A B atom (in B2H5; bonded to 3 H and B, and to Al of the surface) of the adsorbed product of the step B2H6 → H* + B2H5* (B2H6 dissociates at its B-H bond) on pristine Al(111) (adsorbate coverage of 0.91 per nm²) was studied in r2SCAN ΔSCF on r2SCAN+rVV10 geometries (remark: not checked against measurements; the product may have lower forms), where its core-level B 1s binding-energy shift (relative to B bonded to 4 H and B in gaseous B2H6, after adding the adsorbate-free surface's work function) equals -3.62 eV, its initial-state part of the B 1s shift (relative to B bonded to 4 H and B in gaseous B2H6, after adding the adsorbate-free surface's work function) equals -0.05 eV and its final-state (screening) part of the B 1s shift (relative to B bonded to 4 H and B in gaseous B2H6, after adding the adsorbate-free surface's work function) equals -3.57 eV.
Within HSE06 on r2SCAN geometries, an O atom (bonded to 1 In and 2 Ga; 3.79 Å from the defect) at interstitial H (charge -1; as a hydroxyl; nearest metals Ga at 2.5 Å, In at 2.7 Å, In at 2.8 Å, In at 3.0 Å and Ga at 3.0 Å) in amorphous In-Ga-Zn oxide (In:Ga:Zn = 2:3:1) (remark: such values missed their lab check; a learned potential made the glass; it may ionize in a larger cell; metals trap two of the electrons, and in HSE06 such forms are almost never as stable as charge +1) is found to have a quadrupole coupling C_Q of ¹⁷O of 3.79 MHz.
Within r2SCAN+rVV10 on rescaled rev-vdW-DF2 geometries, S migration toward the interior of iridium at its stepped (211) surface (S areal density 1.4 nm⁻², from the energetically preferred site in the top 2.15 Å to that 2.15–4.3 Å below the surface) (remark: not checked against measurements; a host atom moved far off its site; the saddle leads to a state with a displaced host atom; not the effective barrier, as the route passes a lower minimum that would trap the atom) is found to have an energy of the saddle point relative to the starting site (without zero-point energy) of 3.47 eV.
Within HSE06, V on Si's site with added H near the interface of nitrided SiO2 on the polar faces of 4H-SiC (d = 3.1 Å into 4H-SiC, interface 1, 4H-SiC (0001) (Si face)/nitrided SiO$_2$) (remark: one site in one model; not checked against measurements) is found to have a transition level above valence band of 4H-SiC (+2/+1) of 0.68 eV, a transition level above valence band of 4H-SiC (+1/0) of 1.31 eV, a transition level above valence band of 4H-SiC (0/-1) of 2.25 eV and a transition level above valence band of 4H-SiC (-1/-2) of 2.33 eV.
Mn at the Zr position (MnZr) in monoclinic ZrO$_2$ (P2$_1$/c) (charge -1, spin 2, about C1 symmetry, nucleus: Zr with 7 O at 2.06 to 2.31 Å, 3.3 Å from the atom with the most spin) was studied in DD-PBE0 on HSE06 geometries (remark: not checked against measurements), where its quadrupole coupling eQVzz/h of ⁹¹Zr equals -27.7 MHz.
Within HSE06, the Au interstitial (Au$_{\mathrm{i}}$) in 4H-SiC (4H polytype, charge +2, spin 1/2, about Cs symmetry, nucleus: Si with 4 C at 1.84 to 1.89 Å, 1.84 Å from the atom with the most spin, mean of 2 alike) (remark: the isotropic part lacks core polarization) is found to have a principal ²⁹Si hyperfine value (smallest in size) of 23.2 MHz, a principal ²⁹Si hyperfine value (middle in size) of 23.4 MHz and a principal ²⁹Si hyperfine value (largest in size) of 24.1 MHz.
Within r2SCAN, an O atom (neighbours Zn at 1.89 Å (which has 3 O), Zn at 1.89 Å (4 O), In at 2.00 Å (5 O); 2.52 Å from the defect) at an O vacancy holding one H (charge -1; as H on metal; the missing O was bonded to 2 In and 2 Zn; nearest metals Zn at 1.7 Å, In at 1.8 Å, Zn at 2.0 Å, In at 2.4 Å and In at 3.5 Å) in a-In–Ga–Zn–O with cation ratio In:Ga:Zn = 2:1:3 (remark: such values missed their lab check; a learned potential made the glass; it may ionize in a larger cell; metals trap two of the electrons, and in HSE06 such forms are almost never as stable as charge +1) is found to have a quadrupole coupling C_Q of ¹⁷O of 4.65 MHz and a field-gradient asymmetry η of 0.23.
Within LAK on r2SCAN geometries, a Zn atom (bonded to 3 O; to 4 O without the defect; 1.80 Å from the defect) at an O vacancy (charge 0; the missing O was bonded to 4 Zn; nearest metals Zn at 1.6 Å, Zn at 1.8 Å, Zn at 1.9 Å, Zn at 2.6 Å and Ga at 3.5 Å) in a-In–Ga–Zn–O with cation ratio In:Ga:Zn = 1:3:6 (remark: such values missed their lab check; a learned potential made the glass) is found to have a quadrupole coupling C_Q of ⁶⁷Zn of 17.5 MHz.